Dy₂Ni₃B₆ in Cmmm, no. 65
functional: r2SCAN meta-GGA
hyperbolic bandwidth: 0.00 eV
⟨ε_2^inter⟩ (800–2500 nm): 36

K3Sr2RuO6 in C2/m
functional: r2SCAN meta-GGA
E above hull: 0.0 meV per atom
cohesive energy E_c: 4.45 eV atom⁻¹
crystallographic density D_x: 4.22 g/cm3